Calculated properties

Ta3W3Mo in R3m, V substituting for Mo, 1 in 4 / HSE06 / substitution energy 0.3 eV
NbMo2ReS8 in #25, point defect N_S (next to 1 Mo and 2 Nb), 1 in 16 / r2SCAN+D3(BJ) / substitution energy 1.6 eV
LiCNS in Pnma, Se atom occupying a S lattice site, 1-in-16 replacement / PBEsol (remark: doubtful: the cell isn't fully relaxed) / substitution energy 0.6 eV
Pd$_2$AgS$_3$ in P$\bar{3}$m1, Se atom occupying a S lattice site, 1-in-18 replacement / PBEsol / substitution energy 0.1 eV
Hf$_2$FeIr in Fm$\bar{3}$m, Zr atom occupying a Hf lattice site, 1-in-16 replacement / r²SCAN / substitution energy 0.3 eV
Y$_6$SbP$_2$S$_3$ in P$\bar{1}$, Se atom occupying a S lattice site (site 2 of 2), 1-in-9 replacement / PBEsol / substitution energy 0.4 eV
Ta$_5$Nb$_2$MoC$_8$ in C2/m, vanadium atom occupying a Nb lattice site, 1-in-4 replacement / HSE06 (remark: doubtful: it includes the strain energy of another functional's geometry) / substitution energy 0.6 eV
RuB2 in Pmmn, Ga substituting for Ru, 1 in 8 / PET-MAD-S 1.6 (machine-learned potential) / substitution energy 3.5 eV
Hf$_2$Zr$_3$Sb$_3$ in P6$_3$/mcm, Ta atom occupying a Hf lattice site, 1-in-8 replacement / HSE06 / substitution energy 0.7 eV
Ti$_5$Ge$_3$ in P6$_3$/mcm, vanadium atom occupying a Ge lattice site, 1-in-12 replacement / PBEsol / substitution energy 2.7 eV
V$_3$Te$_2$ in I4/mmm, P atom occupying a Te lattice site, 1-in-10 replacement / HSE06+D3(BJ) (remark: doubtful: it includes the strain energy of another functional's geometry) / substitution energy -0.3 eV
delta′-SrSiO3 in P21/c, Se substituting for O (site 3 of 6), 1 in 24 / r2SCAN+D4 (remark: doubtful: it includes the strain energy of another functional's geometry) / substitution energy 5.4 eV
HfTi$_5$N$_4$ in P$\bar{1}$, C atom occupying a N lattice site (next to 1 Hf and 5 Ti), 1-in-12 replacement / PBEsol / substitution energy 1.9 eV
V$_2$MoCr in Fm$\bar{3}$m, Hf atom occupying a Mo lattice site, 1-in-8 replacement / BLYP (remark: doubtful: it includes the strain energy of another functional's geometry) / substitution energy 1.1 eV
AlB2-type vanadium diboride, La atom occupying a vanadium lattice site, 1-in-8 replacement / r2SCAN+SOC / substitution energy 6.5 eV
In$_5$Ga$_3$PAs$_7$ in Pmm2, Zn atom occupying a Ga lattice site (next to 3 As and 1 P), 1-in-6 replacement / HSE06 (remark: doubtful: it includes the strain energy of another functional's geometry) / substitution energy 0.9 eV
YAg$_5$Al$_7$ in C2, Ga atom occupying an Al lattice site (next to 6 Ag, 7 Al and 1 Y), 1-in-14 replacement / PET-OMAD-S (machine-learned potential) / substitution energy 0.0 eV
ruthenium(IV) oxide in Pa$\bar{3}$, Pd atom occupying a Ru lattice site, 1-in-8 replacement / BEEF-vdW (remark: doubtful: it includes the strain energy of another functional's geometry) / substitution energy 1.7 eV
CsSr2Nb3O10 in P4/mmm, Ir substituting for Nb (6-fold site), 1 in 6 / LDA (remark: doubtful: it includes the strain energy of another functional's geometry) / substitution energy 7.7 eV
TaNb$_2$Ru$_5$ in Pbam, W atom occupying a Ta lattice site, 1-in-4 replacement / r2SCAN+SOC (remark: doubtful: it includes the strain energy of another functional's geometry) / substitution energy 1.0 eV
FeSi-type cobalt monosilicide, Mo atom occupying a Co lattice site, 1-in-16 replacement / OFR2 / substitution energy 1.9 eV
CdAs2 in I4122, In substituting for As, 1 in 16 / HSE06 (remark: doubtful: it includes the strain energy of another functional's geometry) / substitution energy 1.9 eV
Pt$_6$Cu$_5$ in P1, Co atom occupying a Cu lattice site (site 4 of 5), 1-in-15 replacement / r²SCAN / substitution energy 0.3 eV
luzonite (Cu$_3$AsS$_4$), Rh atom occupying an As lattice site, 1-in-4 replacement / r²SCAN / substitution energy -0.4 eV